Calculated properties

[r2SCAN] Sc3RuAl2 (P4/mmm): plasma frequency ωp = 3.68 eV, RMS Fermi velocity = 5.53 ×10⁵ m/s, bulk resistivity × electron mean free path = 21.9 ×10⁻¹⁶ Ω m², min. plasma freq. = 3.62 eV, maximum plasma energy ħω_p = 3.80 eV, product of bulk resistivity and mean free path (ρ0λ) along the optimal axis = 21.7 ×10⁻¹⁶ Ω m²